Computed values

## amorphous In-Ga-Zn oxide (In:Ga:Zn = 2:3:1), O atom (bonded to 1 Ga and 2 Zn; 2.96 Å from the defect) at interstitial H (charge +1; as a hydroxyl; nearest metals Ga at 2.4 Å, Ga at 2.5 Å, Ga at 2.6 Å, In at 2.8 Å and Zn at 2.8 Å)
DFT-r2SCAN results
remark: such values missed their lab check; a learned potential made the glass
¹⁷O quadrupole coupling C_Q (eQV_zz/h): 4.06 MHz
electric-field-gradient (EFG) asymmetry η: 0.46

## aqueous etching of the Si–O linkage of the cluster Si(OH)3-OC(O)CH3, a model of deposited SiO2, by H3PO4, 3 additional explicit water molecules, 1 M etchant, associative mechanism
ωB97M-V/SMD//B3LYP-D4 results
remark: this method missed its lab check; in ωB97M-V/SMD it lies below a neighboring minimum, so is no barrier from that side
Gibbs free energy of TS2 (Si–O bond cleavage with 2 H transfers) relative to the separated reactants at 25 °C: 27.6 kJ mol⁻¹

## amorphous InGaO_x (In/Ga = 1/5), Ga atom (bonded to 5 O; 3.85 Å from the defect) at interstitial H (charge -1; as a hydroxyl; nearest metals Ga at 2.6 Å, In at 2.7 Å, Ga at 2.8 Å, Ga at 3.1 Å and Ga at 3.2 Å)
HSE06 on r²SCAN geometries results
remark: such values missed their lab check; a learned potential made the glass; metals trap two of the electrons, and in HSE06 such forms are almost never as stable as charge +1; includes a lasting rearrangement of the glass
quadrupole interaction constant C_Q of the ⁷¹Ga nucleus: 14.5 MHz

## elementary step HfHNF* → HfNF* + H* at the Hf/N-terminated (100) surface of HfN
RPBE//rev-vdW-DF2 results
activation energy from the adsorbed reactant: 0.99 eV